Calculated properties

* trigonal OsTi2 in P-3m1: SCAN density of states within about 0.2 eV of the Fermi level 0.492 states/eV per atom, spin polarisation near the Fermi level 7.55 %, largest spin moment on one atom 1.195 μB